Formula, System, Functional, Remark, Result
polar orthorhombic (Pca21) ZrO2 with Ce on 6.25% of the cation sites, "(001) layer biaxially strained by +3%, one Zr30Ce2O64 quasirandom cell, no configurational averaging", DFT (PBEsol), not checked against measurements, "one third of the trace of the static dielectric tensor at fixed strain 32.4; low-frequency dielectric constant along the growth direction at constant strain 33.2; average high-frequency dielectric constant ε_∞ 5.67; κ along the long axis a (static, fixed strain) 25.1; low-frequency dielectric constant along [010], clamped cell 38.9; ε_c at fixed strain (static, polar axis) 33.2"
tetragonal P42/nmc HfO2 with Ba substituting 3.12% of the cation sites and charge-compensating vacancies on 1.56% of the O sites, "in-plane lattice fixed to the polar phase's (001) plane at +2% biaxial strain, most stable orientation of this phase, one Hf31BaO63 special quasirandom structure", DFT (PBEsol), "the same calculation in r2SCAN+rVV10 missed its lab check; the tetragonal cell is distorted, and is tetragonal only on average", "one third of the trace of the static dielectric tensor at fixed strain 38.7; static permittivity normal to the film at fixed strain, with its fourfold axis in the film's plane 35.4; lowest principal static dielectric constant at constant strain 25.3; intermediate principal static dielectric constant at constant strain 32.3; largest principal static dielectric constant at fixed strain 58.7"
m-ZrO2 (space group P21/c) with substitutional Gd at 12.5% and Ti at 6.25% of cation sites plus charge-compensating vacancies at 3.12% of O sites, "fully relaxed Zr26Gd4Ti2O62 supercell, one special quasi-random structure", DFT (PBEsol), -, one third of the trace of the static dielectric tensor at fixed strain 21.9; lowest principal static dielectric constant at constant strain 17.4; intermediate principal static dielectric constant at constant strain 22.3; largest principal static dielectric constant at fixed strain 26.0
Be-substituted rocksalt MgO (4 Be_Mg per 16-f.u. cell), "one quasi-random cell, (001) film clamped to the lattice of TiN, space group P1, pseudocubic axes a ≤ b, single domain at 0 K and fixed strain", DFT (PBEsol), "the same calculation in r2SCAN+rVV10 missed its lab check; r2SCAN+rVV10 misses the rise in permittivity seen in real (Be,Mg)O films", average static dielectric constant 10.3; static dielectric constant perpendicular to the film 10.0; static k-value in the a direction 10.2; total (electronic + ionic) dielectric constant along b 10.7; ε_c(0) 10.1
polar Pca2₁ ZrO2 containing Mn on 9.38% of cation sites together with compensating O-site vacancies on 4.69% of O sites, "fully relaxed Zr29Mn3O61 supercell, one special quasi-random structure", r²SCAN+rVV10, a more distorted form of the stress-free polar phase is lower, "one third of the trace of the static dielectric tensor at fixed strain 27.0; κ along the long axis a (static, fixed strain) 22.0; low-frequency dielectric constant along [010], clamped cell 25.9; ε_c at fixed strain (static, polar axis) 33.0"
perovskite CaTiO3 with 1 La for Ca and 1 Al for Ti in 8 formula units, "one quasi-random cell, stress-free, space group P1, pseudocubic axes a ≤ b ≤ c, single domain at 0 K and fixed strain", DFT (PBEsol), "the same calculation in r2SCAN+rVV10 missed its lab check; a very soft mode makes the permittivity uncertain along one axis; functionals disagree over twofold along one direction; the cell is polar, so this may be a frozen ferroelectric's response; r2SCAN+rVV10 overestimates undoped CaTiO3's permittivity", average static dielectric constant 277; static k-value in the a direction 220; total (electronic + ionic) dielectric constant along b 464; ε_c(0) 147
"vanadium-doped monoclinic HfO2, S.G. P21/c, cation-site fractions 12.5% V and 3.12% compensating vacancies", "fully relaxed Hf27V4O64 supercell, one special quasi-random structure", DFT-LDA, -, one third of the trace of the static dielectric tensor at fixed strain 19.7; lowest principal static dielectric constant at constant strain 16.2; intermediate principal static dielectric constant at constant strain 20.8; largest principal static dielectric constant at fixed strain 22.1
polar Pca2₁ Hf0.5Zr0.5O2 containing Ho on 6.25% of cation sites together with compensating O-site vacancies on 1.56% of O sites, "fully relaxed Hf15Zr15Ho2O63 supercell, one special quasi-random structure", DFT (PBEsol), -, "one third of the trace of the static dielectric tensor at fixed strain 24.1; κ along the long axis a (static, fixed strain) 21.0; low-frequency dielectric constant along [010], clamped cell 25.9; ε_c at fixed strain (static, polar axis) 25.5"
"O-deficient, Mg-doped monoclinic HfO2 (P21/c), 3.12% of cation sites holding Mg and 1.56% of O sites empty for charge neutrality", "in-plane lattice fixed to the polar phase's (001) plane at +2% biaxial strain, most stable orientation of this phase, one Hf31MgO63 special quasirandom structure", r²SCAN+rVV10, not checked against measurements, "one third of the trace of the static dielectric tensor at fixed strain 16.9; out-of-plane static dielectric constant at constant strain, long and twofold axes lying in the film plane 19.1; average high-frequency dielectric constant ε_∞ 4.49; lowest principal static dielectric constant at constant strain 14.3; intermediate principal static dielectric constant at constant strain 17.3; largest principal static dielectric constant at fixed strain 19.2"
tetragonal P42/nmc HfO2 with Gd substituting 12.5% of the cation sites and charge-compensating vacancies on 3.12% of the O sites, "in-plane lattice fixed to the polar phase's (001) plane at +2% biaxial strain, most stable orientation of this phase, one Hf28Gd4O62 special quasirandom structure", DFT (PBEsol), "the same calculation in r2SCAN+rVV10 missed its lab check; the tetragonal cell is distorted, and is tetragonal only on average", "one third of the trace of the static dielectric tensor at fixed strain 23.9; static permittivity normal to the film at fixed strain, with its fourfold axis in the film's plane 25.6; lowest principal static dielectric constant at constant strain 19.2; intermediate principal static dielectric constant at constant strain 24.7; largest principal static dielectric constant at fixed strain 27.8"
polar orthorhombic (Pca21) ZrO2 with Ge on 3.12% of the cation sites and Ti on 3.12% of the cation sites, "fully relaxed Zr30GeTiO64 supercell, one special quasi-random structure", r2SCAN meta-GGA, -, "one third of the trace of the static dielectric tensor at fixed strain 28.3; κ along the long axis a (static, fixed strain) 21.9; low-frequency dielectric constant along [010], clamped cell 31.2; ε_c at fixed strain (static, polar axis) 31.9"
m-ZrO2 (space group P21/c) with substitutional Al at 6.25% and Si at 3.12% of cation sites plus charge-compensating vacancies at 1.56% of O sites, "fully relaxed Zr29Al2SiO63 supercell, one special quasi-random structure", r2SCAN meta-GGA, -, one third of the trace of the static dielectric tensor at fixed strain 19.2; lowest principal static dielectric constant at constant strain 16.6; intermediate principal static dielectric constant at constant strain 19.1; largest principal static dielectric constant at fixed strain 21.8
perovskite-type CaTiO3 incorporating 2 H in the interstices and 1 vacancy on the Ca sublattice per 8 formula units, "0 K clamped monodomain response, lowest-energy atomic arrangement found, zero-stress geometry in P1, axes a_pc ≤ b_pc ≤ c_pc", DFT-LDA, "the same calculation in r2SCAN+rVV10 missed its lab check; the cell is polar, so this may be a frozen ferroelectric's response; r2SCAN+rVV10 overestimates undoped CaTiO3's permittivity", average static dielectric constant 87.7; static k-value in the a direction 77.3; total (electronic + ionic) dielectric constant along b 139; ε_c(0) 46.4
"Ca-doped, O-deficient anatase TiO2 (1 Ca_Ti + 1 V_O in 8 f.u.)", "lowest-energy config. found, zero-stress cell, s.g. Cm, ideal-anatase axes a ≤ b, monodomain, const. strain, 0 K", DFT-LDA, "the same calculation in r2SCAN+rVV10 missed its lab check; the anatase cell is probably only metastable; the cell is polar, so this may be a frozen ferroelectric's response", average static dielectric constant 30.8; static k-value in the a direction 39.7; total (electronic + ionic) dielectric constant along b 32.5; ε_c(0) 20.1
tetragonal P42/nmc HfO2 with Sc substituting 6.25% of the cation sites and charge-compensating vacancies on 1.56% of the O sites, "in-plane lattice fixed to the polar phase's (111) plane at -3% biaxial strain, most stable orientation of this phase, one Hf30Sc2O63 special quasirandom structure", r²SCAN+rVV10, "this method missed its lab check; the tetragonal cell is distorted, and is tetragonal only on average", "one third of the trace of the static dielectric tensor at fixed strain 20.5; strain-clamped static relative permittivity normal to the film, c axis at about 55° to the normal 18.0; lowest principal static dielectric constant at constant strain 15.9; intermediate principal static dielectric constant at constant strain 20.8; largest principal static dielectric constant at fixed strain 24.8"
polar orthorhombic (Pca21) HfO2 with Al on 12.5% of the cation sites and Ta on 12.5% of the cation sites, "fully relaxed Hf24Al4Ta4O64 supercell, one special quasi-random structure", DFT (PBEsol), "the cell is held, and may deform if free", "one third of the trace of the static dielectric tensor at fixed strain 25.1; κ along the long axis a (static, fixed strain) 19.5; low-frequency dielectric constant along [010], clamped cell 27.9; ε_c at fixed strain (static, polar axis) 27.9"
monoclinic (P21/c) ZrO2 with Al on 6.25% of the cation sites and compensating vacancies on 1.56% of the O sites, "clamped to the polar phase's (001) plane at 0% biaxial strain, in its own lowest orientation, one quasi-random Zr30Al2O63 cell", r²SCAN+rVV10, not checked against measurements, "one third of the trace of the static dielectric tensor at fixed strain 19.2; ε_⊥ at constant strain (long axis ∥ film normal, twofold axis in the film plane) 16.3; average high-frequency dielectric constant ε_∞ 4.79; lowest principal static dielectric constant at constant strain 16.0; intermediate principal static dielectric constant at constant strain 20.4; largest principal static dielectric constant at fixed strain 21.4"
monoclinic (P21/c) ZrO2 with Sr on 6.25% of the cation sites and compensating vacancies on 3.12% of the O sites, "clamped to the polar phase's (111) plane at +2% biaxial strain, in its own lowest orientation, one quasi-random Zr30Sr2O62 cell", DFT (PBEsol), not checked against measurements, "one third of the trace of the static dielectric tensor at fixed strain 21.9; static κ normal to the film at fixed strain, with the long axis about 55° and the 2-fold axis about 55° off the film normal and the normal in the obtuse angle 22.2; average high-frequency dielectric constant ε_∞ 5.31; lowest principal static dielectric constant at constant strain 18.7; intermediate principal static dielectric constant at constant strain 22.9; largest principal static dielectric constant at fixed strain 24.3"
monoclinic (P21/c) Hf0.25Zr0.75O2 with Ce on 6.25% of the cation sites, "stress-free, one quasi-random Zr23Hf7Ce2O64 cell", r²SCAN+rVV10, -, one third of the trace of the static dielectric tensor at fixed strain 20.1; lowest principal static dielectric constant at constant strain 16.6; intermediate principal static dielectric constant at constant strain 20.9; largest principal static dielectric constant at fixed strain 22.7
polar orthorhombic (Pca21) Hf0.5Zr0.5O2 with Ce on 18.8% of the cation sites, "stress-free, one quasi-random Hf13Zr13Ce6O64 cell", HSE06 hybrid DFT, -, "one third of the trace of the static dielectric tensor at fixed strain 27.2; κ along the long axis a (static, fixed strain) 22.4; low-frequency dielectric constant along [010], clamped cell 27.8; ε_c at fixed strain (static, polar axis) 31.5"
polar Pca2₁ ZrO2 containing Sc on 12.5% of cation sites together with compensating O-site vacancies on 3.12% of O sites, "fully relaxed Zr28Sc4O62 supercell, one special quasi-random structure", HSE06 hybrid DFT, the polar phase is strongly distorted, "one third of the trace of the static dielectric tensor at fixed strain 28.6; κ along the long axis a (static, fixed strain) 20.8; low-frequency dielectric constant along [010], clamped cell 26.6; ε_c at fixed strain (static, polar axis) 38.6"
"tetragonal ZrO2:Ti (P42/nmc, Ti at 18.8% of cations)", "fully relaxed Zr26Ti6O64 supercell, one special quasi-random structure", r2SCAN meta-GGA, "the same calculation in r2SCAN+rVV10 missed its lab check; the tetragonal cell is distorted, and is tetragonal only on average", one third of the trace of the static dielectric tensor at fixed strain 40.4; lowest principal static dielectric constant at constant strain 19.8; intermediate principal static dielectric constant at constant strain 44.1; largest principal static dielectric constant at fixed strain 57.4
Sn-doped monoclinic HfO2 (P21/c) with 6.25% of cation sites substituted, "in-plane lattice fixed to the polar phase's (111) plane at 0% biaxial strain, most stable orientation of this phase, one Hf30Sn2O64 special quasirandom structure", DFT (PBEsol), not checked against measurements, "one third of the trace of the static dielectric tensor at fixed strain 24.7; out-of-plane static dielectric constant at constant strain, long axis about 55° and twofold axis about 55° off the film normal, the normal lying in its acute angle 20.7; average high-frequency dielectric constant ε_∞ 4.93; lowest principal static dielectric constant at constant strain 15.6; intermediate principal static dielectric constant at constant strain 22.7; largest principal static dielectric constant at fixed strain 35.6"
polar orthorhombic (Pca21) ZrO2 with Ce on 12.5% of the cation sites, "(111) layer biaxially strained by 0%, one Zr28Ce4O64 quasirandom cell, no configurational averaging", DFT (PBEsol), not checked against measurements, "one third of the trace of the static dielectric tensor at fixed strain 29.6; low-frequency dielectric constant along the growth direction at constant strain 29.4; average high-frequency dielectric constant ε_∞ 5.83; κ along the long axis a (static, fixed strain) 24.8; low-frequency dielectric constant along [010], clamped cell 31.2; ε_c at fixed strain (static, polar axis) 32.8"
anatase TiO2 with 2 Al for Ti and 1 O vacancy in 8 formula units, "lowest arrangement found, (101) film at -2% biaxial strain, space group P-1, the ideal anatase cell's axes, single domain at 0 K and fixed strain", DFT (PBEsol), the same calculation in r2SCAN+rVV10 missed its lab check; the anatase cell is partly reconstructed; functionals give different space groups; for one orientation of the dopants, average static dielectric constant 19.4; static dielectric constant perpendicular to the film 17.1; static k-value in the a direction 16.2; total (electronic + ionic) dielectric constant along b 22.3; ε_c(0) 19.6
tetragonal P42/nmc Hf0.5Zr0.5O2 with Co substituting 3.12% of the cation sites and charge-compensating vacancies on 1.56% of the O sites, "fully relaxed Zr16Hf15CoO63 supercell, one special quasi-random structure", HSE06 hybrid DFT, "the same calculation in r2SCAN+rVV10 missed its lab check; the cell is held, and may deform if free", one third of the trace of the static dielectric tensor at fixed strain 65.1; lowest principal static dielectric constant at constant strain 19.3; intermediate principal static dielectric constant at constant strain 77.4; largest principal static dielectric constant at fixed strain 98.6
"O-deficient, Be-doped monoclinic Hf0.5Zr0.5O2 (P21/c), 6.25% of cation sites holding Be and 3.12% of O sites empty for charge neutrality", "fully relaxed Hf15Zr15Be2O62 supercell, one special quasi-random structure", r2SCAN meta-GGA, -, one third of the trace of the static dielectric tensor at fixed strain 17.4; lowest principal static dielectric constant at constant strain 15.0; intermediate principal static dielectric constant at constant strain 18.0; largest principal static dielectric constant at fixed strain 19.2
"tetragonal Hf0.5Zr0.5O2:Ge (P42/nmc, Ge at 6.25% of cations)", "in-plane lattice fixed to the polar phase's (111) plane at -1% biaxial strain, most stable orientation of this phase, one Hf15Zr15Ge2O64 special quasirandom structure", DFT (PBEsol), "the same calculation in r2SCAN+rVV10 missed its lab check; the tetragonal cell is distorted, and is tetragonal only on average", "one third of the trace of the static dielectric tensor at fixed strain 35.6; strain-clamped static relative permittivity normal to the film, c axis at about 55° to the normal 34.0; lowest principal static dielectric constant at constant strain 20.3; intermediate principal static dielectric constant at constant strain 35.0; largest principal static dielectric constant at fixed strain 51.6"
tetragonal P42/nmc HfO2 with Yb substituting 6.25% of the cation sites and charge-compensating vacancies on 1.56% of the O sites, "fully relaxed Hf30Yb2O63 supercell, one special quasi-random structure", DFT (PBEsol), the same calculation in r2SCAN+rVV10 missed its lab check; functionals disagree widely, one third of the trace of the static dielectric tensor at fixed strain 59.3; lowest principal static dielectric constant at constant strain 20.9; intermediate principal static dielectric constant at constant strain 75.8; largest principal static dielectric constant at fixed strain 81.1
polar orthorhombic (Pca21) HfO2 with Gd on 6.25% of the cation sites and Ta on 6.25% of the cation sites, "fully relaxed Hf28Gd2Ta2O64 supercell, one special quasi-random structure", DFT (PBEsol), -, "one third of the trace of the static dielectric tensor at fixed strain 23.2; κ along the long axis a (static, fixed strain) 20.7; low-frequency dielectric constant along [010], clamped cell 25.9; ε_c at fixed strain (static, polar axis) 23.1"
tetragonal P42/nmc ZrO2 with Gd substituting 6.25% of the cation sites and charge-compensating vacancies on 1.56% of the O sites, "in-plane lattice fixed to the polar phase's (001) plane at +3% biaxial strain, most stable orientation of this phase, one Zr30Gd2O63 special quasirandom structure", DFT (PBEsol), "the same calculation in r2SCAN+rVV10 missed its lab check; the tetragonal cell is distorted, and is tetragonal only on average", "one third of the trace of the static dielectric tensor at fixed strain 31.1; static permittivity normal to the film at fixed strain, with its fourfold axis in the film's plane 30.9; lowest principal static dielectric constant at constant strain 19.4; intermediate principal static dielectric constant at constant strain 30.6; largest principal static dielectric constant at fixed strain 43.3"
rutile-structured TiO2, "(100) film strained 50% of the way to the lattice of IrO2, space group Pnn2, the ideal rutile cell's axes, single domain at 0 K and fixed strain", r²SCAN+rVV10 with PBEsol's Born charges and ε∞, "this method missed its lab check; functionals give different space groups; the cell is polar, so this may be a frozen ferroelectric's response; undoped rutile TiO2 comes out much too soft", average static dielectric constant 172; static dielectric constant perpendicular to the film 181; static k-value in the a direction 181; total (electronic + ionic) dielectric constant along b 175; ε_c(0) 161